Q: What does r2SCAN+SOC give for C-site Sn (site 1 of 6) in trigonal Nb2WSi3C6 (P3m1) (1 in 24)?
A: The density of states within about 0.4 eV of the Fermi level is 0.286 states/eV per atom.

Task: estimate the rev-vdW-DF2 result for Ti3Mo2Si3C8 (P3m1) (remark: doubtful: it includes the strain energy of another functional's geometry).
Answer: formation energy 0.05 eV per atom

Q: What does r²SCAN give for orthorhombic Nb-Ta-Mo-Ti compound Nb6TaMo4Ti (Immm)?
A: The density of states within about 0.4 eV of the Fermi level is 0.977 states/eV per atom and the energy of mixing from Nb6Mo5Ti and Nb6Ta5Ti in the Immm structure is -0.183 meV/atom.

Task: estimate the GGA-PBEsol result for neutral antisite Mg on the Se sublattice (site 2 of 4) in trigonal Mg3Cd3Se4Te2 (P3m1) (48-atom cell) (remark: doubtful).
Answer: net spin moment of the cell 0.222 μB and largest spin moment on one atom 0.017 μB

Task: estimate the PET-OMat-S (machine-learned potential) result for Si-site Au in B20 cobalt monosilicide (P213) (1 in 16).
Answer: substitution energy 2.71 eV

Task: estimate the r²SCAN result for a neutral Sr-site vacancy in cubic Sr-Ca-Ga compound SrCaGa4 (F-43m) (48-atom cell, from the pure elements).
Answer: formation energy 1.60 eV

Task: estimate the PET-OMat-S (machine-learned potential) result for tetragonal Ca-Mg-Pt-Al compound CaMgPt2Al (I-4m2) (remark: without LO-TO splitting).
Answer: highest zone-center phonon frequency 326 cm⁻¹

Task: estimate the r2SCAN+D3(BJ) result for Ti-site Y in triclinic TiGeSe6 (P-1) (1 in 4).
Answer: substitution energy -0.32 eV

Q: What does GGA-PBEsol give for Au4GeO4 (P42/n)?
A: The bulk modulus is 83 GPa.

Q: What does r2SCAN+rVV10 give for a neutral Ni-site vacancy (4-fold site) in monoclinic platinum nickel boride Pt2Ni3B2 (C2/m) (35-atom cell)?
A: The density of states within about 0.4 eV of the Fermi level is 0.546 states/eV per atom.

Q: What does HISS give for rhombohedral Zr3NO(0001) surface (R-3) (5.2 Å film)?
A: The work function is 4.46 eV.

Task: estimate the r²SCAN result for hexagonal hafnium oxide Hf3O (P6322).
Answer: density of states within about 0.2 eV of the Fermi level 0.501 states/eV per atom

Task: estimate the HSEsol+SOC result for orthorhombic Cu-In-Sn compound Cu2InSn (Pmc21).
Answer: volume 17.4 Å³ per atom

Q: What does r²SCAN give for a neutral Nb vacancy (site 1 of 3) in Nb3WV2C6 (Pm) (24-atom cell)?
A: The mean outward shift of the defect site's first shell of neighbours is 0.005 Å and the largest shift of a host atom is 0.126 Å.

Q: What does GGA-PBEsol give for the (10-10) surface of Mg2Pd3Sb (P-3m1) (11.7 Å film)?
A: The density of states within about 0.2 eV of the Fermi level is 0.419 states/eV per atom.

Task: estimate the GGA-PBEsol result for tetragonal Sc-Hf-Co-Zn compound ScHfCoZn(1 1 0) surface (P4mm) (6.7 Å film).
Answer: calculated band gap 0.00 eV

Q: What does GGA-PBEsol give for vanadium-site Zr in cubic rubidium vanadium manganese fluoride Rb2VMnF6 (Fm-3m) (1 in 4) (remark: doubtful: the moment doesn't fit the electron count, so bands are partly filled on this k-mesh)?
A: The net spin moment of the cell is 9.25 μB and the largest spin moment on one atom is 4.345 μB.

Task: estimate the r2SCAN+D3(BJ) result for a neutral Al-on-Zn antisite (site 2 of 4) in Mg3Zn8Al (Cm) (36-atom cell).
Answer: density of states within about 0.4 eV of the Fermi level 0.266 states/eV per atom

Q: What does r²SCAN give for Hf3ZrRu4Co16 (P-43m)?
A: The formation energy is -0.21 eV per atom.

Q: What does HSE give for S-site Br (site 2 of 2) in monoclinic Y4CSeS2 (P2/m) (1 in 8)?
A: The density of states within about 0.4 eV of the Fermi level is 0.244 states/eV per atom.

Task: estimate the HSE result for the (100) surface of ThCr2Si2-type SrCo2Si2 (I4/mmm) (5.8 Å film) (remark: doubtful: it includes the strain energy of another functional's geometry).
Answer: surface energy 1.70 J/m²

Task: estimate the GGA-PBEsol result for La substituting for Ba (16-fold site) in Ba5Al6 (P-6m2) (1 in 15).
Answer: density of states within about 0.4 eV of the Fermi level 0.693 states/eV per atom

Task: estimate the HSE result for the (001) surface of Zr2Ti2N3 (C2/m) (15.3 Å film).
Answer: density of states within about 0.2 eV of the Fermi level 0.353 states/eV per atom

Q: What does r²SCAN give for a (100) film of NbIr2Cu (about 8 Å thick ({110} on the underlying tetragonal axes))?
A: The work function is 4.60 eV.

Q: What does r²SCAN give for a two-dimensional (2D) nanosheet of orthorhombic CrSeI (Pmmn) (1 layer)?
A: The largest spin moment on one atom is 3.152 μB.

Q: What does HSE give for Li-site Na (site 2 of 3) in rhombohedral lithium tantalum oxide Li7TaO6 (R3) (1 in 14)?
A: The lattice constant c is 14.54 Å, the mean distance from the doped site to its 4 nearest neighbours is 2.189 Å and the change in volume per atom is 3.626 %.

Q: What does HSE give for tetragonal Hf-Ir-Co compound Hf2IrCo2(1 0 0) surface (P4/mbm) (9.9 Å film)?
A: The net magnetic moment is 0.47 μB per atom.

Q: What does HSE give for hexagonal lanthanum palladium gallium germanide La3PdGa3Ge2 (P-62m)?
A: The density of states within about 0.4 eV of the Fermi level is 0.349 states/eV per atom, the shear modulus (Hill average) is 36.80 GPa, the Young's modulus (Hill average) is 94.78 GPa, the elastic constant C11 is 98.55 GPa, the elastic constant C12 is 61.53 GPa and the elastic constant C13 is 51.48 GPa.

Task: estimate the r²SCAN result for Si-site Mg in C40 chromium disilicide (1 in 18).
Answer: substitution energy 1.56 eV

Task: estimate the PET-OMAD-S (machine-learned potential) result for tetragonal Mg-Pt compound MgPt8(1 1 0) surface (I4/mmm) (17.6 Å film).
Answer: surface energy 2.01 J/m²

Q: What does PET-OMat-S (machine-learned potential) give for Ca substituting for K in K2AuBr4 (P4/mmm) (1 in 8)?
A: The substitution energy is -1.33 eV.

Task: estimate the HISS result for a sheet of HfNb2Se6 (C2/m) (1 layer).
Answer: calculated band gap 0.00 eV